Calculated properties

With r2SCAN meta-GGA, we obtain for an O atom (bonded to 2 In and 1 Ga; 2.52 Å from the defect) at an O vacancy holding two H (charge 0; as two H on metals; the missing O was bonded to 1 In, 2 Ga and 1 Zn; nearest metals Ga at 2.0 Å, Ga at 2.2 Å, In at 2.3 Å, Zn at 2.8 Å and Ga at 3.4 Å) in amorphous oxide with a metal composition of In:Ga:Zn = 2:3:1 (remark: not checked against measurements; a learned potential made the glass; with the core hole its sign may differ) an initial-state O 1s core-level binding energy shift relative to the O average in the defect-free film of -0.11 eV and an initial-state O 1s core-level binding energy shift relative to the same atom in the defect-free structure of -0.07 eV.
With r2SCAN meta-GGA, we obtain for an O atom (bonded to 3 Ga; 3.66 Å from the defect) at interstitial H (charge -1; as a hydroxyl; nearest metals Ga at 2.6 Å, Ga at 2.6 Å, Ga at 2.7 Å, Ga at 2.8 Å and Ga at 3.0 Å) in amorphous In-Ga oxide (In:Ga = 1:5) (remark: not checked against measurements; a learned potential made the glass; metals trap two of the electrons, and in HSE06 such forms are almost never as stable as charge +1; includes a lasting rearrangement of the glass; without the cell's charged background, about 0.2 eV higher per unit of positive charge; with the core hole its sign may differ) an initial-state O 1s core-level binding energy shift relative to the O average in the defect-free film of 0.37 eV and an initial-state O 1s core-level binding energy shift relative to the same atom in the defect-free structure of -0.41 eV.
Calculations on an O atom (bonded to 2 Ga and 1 Zn; 2.52 Å from the defect) at an O vacancy (charge +2; the missing O was bonded to 2 In and 1 Zn; nearest metals In at 2.2 Å, In at 2.3 Å, Zn at 2.5 Å, Zn at 2.9 Å and Ga at 3.5 Å) in amorphous oxide with a metal composition of In:Ga:Zn = 2:1:2 with r2SCAN meta-GGA (remark: not checked against measurements; a learned potential made the glass; without the cell's charged background, about 0.2 eV higher per unit of positive charge; with the core hole its sign may differ) yield an initial-state O 1s core-level binding energy shift relative to the O average in the defect-free film of 0.78 eV and an initial-state O 1s core-level binding energy shift relative to the same atom in the defect-free structure of 0.48 eV.
Calculations on an O atom (bonded to 4 Zn; 3.07 Å from the defect) at interstitial H (charge -1; as a hydroxyl; nearest metals Zn at 2.4 Å, Zn at 2.5 Å, Zn at 2.7 Å, Zn at 2.8 Å and In at 2.8 Å) in amorphous InZnO_x (In/Zn = 1/5) with r2SCAN meta-GGA (remark: not checked against measurements; a learned potential made the glass; it may ionize in a larger cell; metals trap two of the electrons, and in HSE06 such forms are almost never as stable as charge +1; includes a lasting rearrangement of the glass; without the cell's charged background, about 0.2 eV higher per unit of positive charge; with the core hole its sign may differ) yield an initial-state O 1s core-level binding energy shift relative to the O average in the defect-free film of -0.02 eV and an initial-state O 1s core-level binding energy shift relative to the same atom in the defect-free structure of -0.38 eV.
With r2SCAN meta-GGA, we obtain for an O atom (bonded to 1 In and 2 Ga; 3.99 Å from the defect) (the lower in shift of 2 such) at an O vacancy holding two H (charge 0; as two H on metals; the missing O was bonded to 3 Ga; nearest metals Ga at 1.9 Å, Ga at 2.3 Å, Ga at 2.4 Å, Ga at 2.9 Å and Ga at 3.0 Å) in amorphous In-Ga oxide (In:Ga = 1:2) (remark: not checked against measurements; a learned potential made the glass; with the core hole its sign may differ) an initial-state O 1s core-level binding energy shift relative to the O average in the defect-free film of 0.07 eV and an initial-state O 1s core-level binding energy shift relative to the same atom in the defect-free structure of 0.04 eV.
With r2SCAN meta-GGA, we obtain for an O atom (bonded to 2 In and 1 Zn; 3.52 Å from the defect) at an O vacancy with one H 3.9 Å away (charge -1; as H on metal; the missing O was bonded to 2 In and 1 Zn; the metals nearest to the vacant site are Ga at 1.1 Å, Zn at 1.8 Å, Zn at 2.0 Å, In at 3.3 Å and Zn at 3.4 Å) in amorphous In-Ga-Zn oxide (In:Ga:Zn = 3:1:1) (remark: not checked against measurements; a learned potential made the glass; it may ionize in a larger cell; metals trap two of the electrons, and in HSE06 such forms are almost never as stable as charge +1; without the cell's charged background, about 0.2 eV higher per unit of positive charge; with the core hole its sign may differ) an initial-state O 1s core-level binding energy shift relative to the O average in the defect-free film of -0.35 eV and an initial-state O 1s core-level binding energy shift relative to the same atom in the defect-free structure of 0.07 eV.
With r2SCAN meta-GGA, we obtain for an O atom (bonded to 4 In; 2.90 Å from the defect) at an O vacancy holding two H (charge 0; as two H on metals; the missing O was bonded to 2 In and 2 Zn; nearest metals Zn at 2.1 Å, In at 2.3 Å, In at 2.5 Å, In at 3.0 Å and Zn at 3.3 Å) in amorphous In-Zn oxide (In:Zn = 2:1) (remark: not checked against measurements; a learned potential made the glass; includes a lasting rearrangement of the glass; with the core hole its sign may differ) an initial-state O 1s core-level binding energy shift relative to the O average in the defect-free film of 0.04 eV and an initial-state O 1s core-level binding energy shift relative to the same atom in the defect-free structure of 0.25 eV.
With r2SCAN meta-GGA, we obtain for an O atom (bonded to 2 In and 2 Ga; 2.97 Å from the defect) at an O vacancy (charge +2; the missing O was bonded to 1 In, 2 Ga and 1 Zn; nearest metals In at 2.4 Å, Ga at 2.5 Å, Zn at 2.7 Å, Ga at 2.8 Å and Zn at 3.2 Å) in amorphous oxide with a metal composition of In:Ga:Zn = 1:4:1 (remark: not checked against measurements; a learned potential made the glass; includes a lasting rearrangement of the glass; without the cell's charged background, about 0.2 eV higher per unit of positive charge; with the core hole its sign may differ) an initial-state O 1s core-level binding energy shift relative to the O average in the defect-free film of 0.00 eV and an initial-state O 1s core-level binding energy shift relative to the same atom in the defect-free structure of 0.16 eV.
With r2SCAN meta-GGA, we obtain for an O atom (bonded to 1 In and 2 Ga; 2.91 Å from the defect) at interstitial H (charge -1; as H on metal; nearest metals Zn at 1.8 Å, In at 2.0 Å, Zn at 2.0 Å, Ga at 3.1 Å and Zn at 3.6 Å) in amorphous In-Ga-Zn oxide (In:Ga:Zn = 1:3:2) (remark: not checked against measurements; a learned potential made the glass; usually not the lowest form at this charge; includes a lasting rearrangement of the glass; without the cell's charged background, about 0.2 eV higher per unit of positive charge; with the core hole its sign may differ) an initial-state O 1s core-level binding energy shift relative to the O average in the defect-free film of -0.13 eV and an initial-state O 1s core-level binding energy shift relative to the same atom in the defect-free structure of 0.04 eV.
With r2SCAN meta-GGA, we obtain for an O atom (bonded to 3 In and 1 Ga; 3.31 Å from the defect) at an O vacancy (charge +2; the missing O was bonded to 1 Ga and 3 Zn; nearest metals Zn at 2.4 Å, Zn at 2.5 Å, Zn at 2.6 Å, Ga at 2.7 Å and In at 3.1 Å) in amorphous oxide with a metal composition of In:Ga:Zn = 3:2:1 (remark: not checked against measurements; a learned potential made the glass; without the cell's charged background, about 0.2 eV higher per unit of positive charge; with the core hole its sign may differ) an initial-state O 1s core-level binding energy shift relative to the O average in the defect-free film of 0.20 eV and an initial-state O 1s core-level binding energy shift relative to the same atom in the defect-free structure of -0.10 eV.
Calculations on an O atom (bonded to 2 In and 1 Ga; 3.73 Å from the defect) at interstitial H (charge -1; as H on metal; nearest metals Zn at 1.7 Å, In at 1.9 Å, In at 2.7 Å, In at 3.3 Å and Ga at 3.3 Å) in amorphous oxide with a metal composition of In:Ga:Zn = 5:1:3 with r2SCAN meta-GGA (remark: not checked against measurements; a learned potential made the glass; usually not the lowest form at this charge; without the cell's charged background, about 0.2 eV higher per unit of positive charge; with the core hole its sign may differ) yield an initial-state O 1s core-level binding energy shift relative to the O average in the defect-free film of -0.53 eV and an initial-state O 1s core-level binding energy shift relative to the same atom in the defect-free structure of -0.09 eV.
Calculations on an O atom (of a hydroxyl; neighbours Zn at 1.94 Å (which has 4 O), In at 2.14 Å (5 O); H at 0.976 Å; 0.98 Å from the defect) at interstitial H (charge -1; as a hydroxyl; nearest metals Zn at 2.3 Å, In at 2.5 Å, Ga at 2.8 Å, In at 3.0 Å and Zn at 3.2 Å) in amorphous oxide with a metal composition of In:Ga:Zn = 5:1:6 with r2SCAN meta-GGA (remark: not checked against measurements; a learned potential made the glass; it may ionize in a larger cell; metals trap two of the electrons, and in HSE06 such forms are almost never as stable as charge +1; includes a lasting rearrangement of the glass; without the cell's charged background, about 0.2 eV higher per unit of positive charge; with the core hole its sign may differ) yield an initial-state O 1s core-level binding energy shift relative to the O average in the defect-free film of 0.46 eV and an initial-state O 1s core-level binding energy shift relative to the same atom in the defect-free structure of 0.41 eV.
With r2SCAN meta-GGA, we obtain for an O atom (neighbours Ga at 1.89 Å (which has 4 O), Ga at 1.91 Å (5 O), Ga at 2.05 Å (5 O); 2.55 Å from the defect) at an O vacancy (charge +2; the missing O was bonded to 3 Ga and 1 Zn; nearest metals Ga at 1.9 Å, Ga at 2.3 Å, Zn at 2.5 Å, Ga at 2.8 Å and Ga at 3.0 Å) in amorphous GaZnO_x (Ga/Zn = 5/1) (remark: not checked against measurements; a learned potential made the glass; includes a lasting rearrangement of the glass; without the cell's charged background, about 0.2 eV higher per unit of positive charge; with the core hole its sign may differ) an initial-state O 1s core-level binding energy shift relative to the O average in the defect-free film of 0.71 eV and an initial-state O 1s core-level binding energy shift relative to the same atom in the defect-free structure of 0.60 eV.
Calculations on an O atom (bonded to 3 In and 1 Zn; 2.43 Å from the defect) at interstitial H (charge -1; as a hydroxyl; nearest metals In at 2.3 Å, Zn at 2.4 Å, In at 2.5 Å, In at 2.7 Å and In at 2.9 Å) in amorphous oxide with a metal composition of In:Ga:Zn = 10:1:1 with r2SCAN meta-GGA (remark: not checked against measurements; a learned potential made the glass; it may ionize in a larger cell; metals trap two of the electrons, and in HSE06 such forms are almost never as stable as charge +1; includes a lasting rearrangement of the glass; without the cell's charged background, about 0.2 eV higher per unit of positive charge; with the core hole its sign may differ) yield an initial-state O 1s core-level binding energy shift relative to the O average in the defect-free film of 0.27 eV and an initial-state O 1s core-level binding energy shift relative to the same atom in the defect-free structure of -0.18 eV.
With r2SCAN meta-GGA, we obtain for an O atom (bonded to 2 In and 1 Ga; 2.72 Å from the defect) at interstitial H (charge -1; as a hydroxyl; nearest metals Ga at 2.3 Å, In at 2.6 Å, In at 2.8 Å, Ga at 3.0 Å and In at 3.3 Å) in amorphous In-Ga oxide (In:Ga = 3:1) (remark: not checked against measurements; a learned potential made the glass; the structure isn't a minimum in HSE06; it may ionize in a larger cell; metals trap two of the electrons, and in HSE06 such forms are almost never as stable as charge +1; includes a lasting rearrangement of the glass; without the cell's charged background, about 0.2 eV higher per unit of positive charge; with the core hole its sign may differ) an initial-state O 1s core-level binding energy shift relative to the O average in the defect-free film of -0.10 eV and an initial-state O 1s core-level binding energy shift relative to the same atom in the defect-free structure of -0.01 eV.
Calculations on an O atom (bonded to 4 In; 2.41 Å from the defect) at interstitial H (charge -1; as H on metal; nearest metals In at 1.9 Å, In at 2.0 Å, In at 2.9 Å, Zn at 3.1 Å and Zn at 3.4 Å) in amorphous InZnO_x (In/Zn = 5/1) with r2SCAN meta-GGA (remark: not checked against measurements; a learned potential made the glass; usually not the lowest form at this charge; without the cell's charged background, about 0.2 eV higher per unit of positive charge; with the core hole its sign may differ) yield an initial-state O 1s core-level binding energy shift relative to the O average in the defect-free film of -0.04 eV and an initial-state O 1s core-level binding energy shift relative to the same atom in the defect-free structure of -0.26 eV.